Calculated properties

| Compound | Space group | Case | Method | Remark | Result |
|---|---|---|---|---|---|
| underdense amorphous InGaZnO₄ of density 4.75 g/cm³ | - | O atom (bonded to 3 In; to 3 In and 1 Zn without the defect; 2.48 Å from the defect) at an O vacancy (charge +2; the missing O was bonded to 2 In and 1 Zn; nearest metals In at 2.2 Å, Zn at 2.3 Å, In at 2.4 Å, Ga at 3.2 Å and In at 3.5 Å) | HSE06 on r2SCAN geometries | such values missed their lab check; a learned potential made the glass; includes a lasting rearrangement of the glass | ¹⁷O QCC (C_Q) 4.18 MHz |
| wurtzite Al₀.₈₃Sc₀.₁₇N doped with 16.7% Lu on the cation sites | - | stress-free, one quasi-random Al32Sc8Lu8N48 cell, uniform polarization reversal through the layered hexagonal structure | HSE06 on r2SCAN+rVV10 geometries | not checked against measurements | switching barrier Eb 126.6 meV per formula unit |
| ZrN | Fm3̄m | solute Ru atoms, rich limits set by the pure elements or spontaneous vacancies, ignoring other compounds | optB86b-vdW on r2SCAN geometries | the same calculation in r2SCAN missed its lab check; this route is in doubt | activation energy for Zr-vacancy-mediated diffusion at equilibrium under Zr-rich conditions, referenced to the most stable site 6.38 eV; Q (V_Zr mechanism, equilibrium, N-rich, from the most stable site) 2.54 eV |
| clean TiN(100) | - | reaction [C4H9S]* + WF6 → F* + [C4H9S]WF5 at a full inhibitor layer of butanethiol (bound by BuSH → C4H9S* + ½ H2; 5.6 per nm²), 1.78 nm² cell | r2SCAN+rVV10 | not checked against measurements; from a constrained structure, not a true saddle; its electronic state is in doubt; the constraint may raise the top; the reference layer relaxed to a lower form; the top may be a constrained point on the way into the layer | activation barrier relative to the adsorbed state 1.58 eV |